{"compound": "fourth transition state in the aqueous cleavage of the Si-O bond of SiF3-OSi(CH3)3 (a cluster model of a silylated oxide or low-k film) by OH⁻", "system": "3 further explicit waters, etchant at 1 mol/L, associative path; at this point: Si-O breaks", "method": "ωB97M-V/SMD//B3LYP-D4", "Si-O WBO (bond to leaving group)": 0.11, "IAO atomic charge at the Si centre [e]": 1.97, "IAO charge q(O) of the leaving atom [e]": -0.87}
{"compound": "second transition state in the aqueous cleavage of the Si-O bond of SiF3-OAs(OH)2 (a cluster model of arsenic-doped oxide) by HF2⁻", "system": "3 further explicit waters, etchant at 1 mol/L, associative path; at this point: Si-F forms and H transfer", "method": "ωB97M-V/SMD//B3LYP-D4", "Si-O WBO (bond to leaving group)": 0.67, "IAO atomic charge at the Si centre [e]": 1.98, "IAO charge q(O) of the leaving atom [e]": -0.97, "Wiberg bond order of the Si–F bond being formed": 0.13}
{"compound": "the second transition state in the aqueous cleavage of the Si-O bond of SiF3-OSO2OH (a cluster model of SiO2 in sulfuric acid) by water", "system": "3 further explicit waters, in pure water, associative path; at this point: H transfer", "method": "ωB97M-V/SMD//B3LYP-D4", "Si-O WBO (bond to leaving group)": 0.62, "IAO atomic charge at the Si centre [e]": 2.03, "IAO charge q(O) of the leaving atom [e]": -0.95}
{"compound": "intermediate for Si-O bond breaking in aqueous HF etching of SiO₂ (cluster model Si(OH)₃-OSiH₃)", "system": "no further explicit waters, etchant at 1 mol/L, associative path; at this point: adduct", "method": "ωB97M-V/SMD//B3LYP-D4", "Si-O WBO (bond to leaving group)": 0.69, "IAO atomic charge at the Si centre [e]": 1.94, "IAO charge q(O) of the leaving atom [e]": -1.03, "Wiberg bond order of the new Si–F bond": 0.53}
{"compound": "second transition state in the aqueous cleavage of the Si-O bond of Si(CH3)2(OH)-OSi(OH)3 (a cluster model of a low-k organosilicate) by water", "system": "3 further explicit waters, in pure water, associative path; at this point: H transfer", "method": "ωB97M-V/SMD//B3LYP-D4", "Si-O WBO (bond to leaving group)": 0.48, "IAO atomic charge at the Si centre [e]": 1.69, "IAO charge q(O) of the leaving atom [e]": -1.04}
{"compound": "second transition state in the aqueous cleavage of the Si-O bond of Si(OH)3-OTi(OH)3 (a cluster model of a silicate of Ti) by HF", "system": "3 further explicit waters, etchant at 1 mol/L, associative path; at this point: H transfer", "method": "ωB97M-V/SMD//B3LYP-D4", "Si-O WBO (bond to leaving group)": 0.46, "IAO atomic charge at the Si centre [e]": 1.91, "IAO charge q(O) of the leaving atom [e]": -0.83}
{"compound": "third intermediate in the aqueous cleavage of the Si-O bond of Si(OSiH3)(OH)2-OSiH3 (a cluster model of SiO2) by water (helped by NH4⁺)", "system": "3 further explicit waters, etchant at 1 mol/L, associative path; at this point: adduct", "method": "ωB97M-V/SMD//B3LYP-D4", "Si-O WBO (bond to leaving group)": 0.32, "IAO atomic charge at the Si centre [e]": 1.87, "IAO charge q(O) of the leaving atom [e]": -0.84}
{"compound": "intermediate in the aqueous cleavage of the Si-O bond of Si(CH2NH2)(OH)2-OSiH3 (a cluster model of a low-k film or a silane's monolayer) by water", "system": "3 further explicit waters, in pure water, associative path; at this point: adduct", "method": "ωB97M-V/SMD//B3LYP-D4", "Si-O WBO (bond to leaving group)": 0.53, "IAO atomic charge at the Si centre [e]": 1.78, "IAO charge q(O) of the leaving atom [e]": -1.04}
{"compound": "first saddle point on the reaction path for Si–O bond breaking by water with NH₃ assistance in the water-solvated SiO₂ model cluster Si(OSiH₃)₂(OH)-OSiH₃", "system": "3 further explicit waters, etchant at 1 mol/L, associative path; at this point: Si-O forms and H transfer", "method": "ωB97M-V/SMD//B3LYP-D4", "Si-O WBO (bond to leaving group)": 0.65, "IAO atomic charge at the Si centre [e]": 1.86, "IAO charge q(O) of the leaving atom [e]": -1.01, "Wiberg bond order of the Si–O bond being formed": 0.40}
{"compound": "first intermediate in the aqueous cleavage of the Si-O bond of Si(CH3)(OH)2-OH (a cluster model of a low-k organosilicate) by H3PO4", "system": "3 further explicit waters, etchant at 1 mol/L, associative path; at this point: adduct", "method": "ωB97M-V/SMD//B3LYP-D4", "Si-O WBO (bond to leaving group)": 0.68, "IAO atomic charge at the Si centre [e]": 1.78, "IAO charge q(O) of the leaving atom [e]": -0.86}
{"compound": "first intermediate in the aqueous cleavage of the Si-O bond of Si(OH)3-OAl(OH)2(H2O) (a cluster model of a silicate of Al) by water", "system": "3 further explicit waters, in pure water, associative path; at this point: adduct", "method": "ωB97M-V/SMD//B3LYP-D4", "Si-O WBO (bond to leaving group)": 0.50, "IAO atomic charge at the Si centre [e]": 1.89, "IAO charge q(O) of the leaving atom [e]": -0.87}
{"compound": "the first transition state in the aqueous cleavage of the Si-O bond of SiH2(OH)-OSiH3 (a cluster model of hydrogen silsesquioxane) by HF with H3O⁺", "system": "3 further explicit waters, etchant at 1 mol/L, its parts already together, associative path; at this point: Si-F forms and 3 H transfers", "method": "ωB97M-V/SMD//B3LYP-D4", "Si-O WBO (bond to leaving group)": 0.69, "IAO atomic charge at the Si centre [e]": 1.35, "IAO charge q(O) of the leaving atom [e]": -1.01, "Wiberg bond order of the Si–F bond being formed": 0.20}
{"compound": "the second transition state in the aqueous cleavage of the Si-O bond of Si(OH)2-O in the ring Si(OH)2O(SiH2O) (a cluster model of strained SiO2) by HF", "system": "3 further explicit waters, etchant at 1 mol/L, associative path; at this point: Si-O breaks and H transfer", "method": "ωB97M-V/SMD//B3LYP-D4", "Si-O WBO (bond to leaving group)": 0.34, "IAO atomic charge at the Si centre [e]": 1.93, "IAO charge q(O) of the leaving atom [e]": -0.97}
{"compound": "the third transition state in the aqueous cleavage of the Si-O bond of Si(OSiH3)2F-OSiH3 (a cluster model of SiO2) by water (helped by NH3)", "system": "3 further explicit waters, etchant at 1 mol/L, associative path; at this point: Si-O breaks and H transfer", "method": "ωB97M-V/SMD//B3LYP-D4", "Si-O WBO (bond to leaving group)": 0.19, "IAO atomic charge at the Si centre [e]": 1.93, "IAO charge q(O) of the leaving atom [e]": -0.87}
{"compound": "second transition state in the aqueous cleavage of the Si-O bond of Si(C3H7)(OH)2-OSiH3 (a cluster model of a low-k film or a silane's monolayer) by OH⁻", "system": "3 further explicit waters, etchant at 1 mol/L, associative path; at this point: Si-O breaks", "method": "ωB97M-V/SMD//B3LYP-D4", "Si-O WBO (bond to leaving group)": 0.24, "IAO atomic charge at the Si centre [e]": 1.77, "IAO charge q(O) of the leaving atom [e]": -1.06}
{"compound": "the intermediate in the aqueous cleavage of the Si-O bond of Si(OH)2-O in the ring Si(OH)2O(Si(OH)2O)2 (a cluster model of strained SiO2) by H3PO4", "system": "3 further explicit waters, etchant at 1 mol/L, associative path; at this point: adduct", "method": "ωB97M-V/SMD//B3LYP-D4", "Si-O WBO (bond to leaving group)": 0.66, "IAO atomic charge at the Si centre [e]": 1.90, "IAO charge q(O) of the leaving atom [e]": -1.03}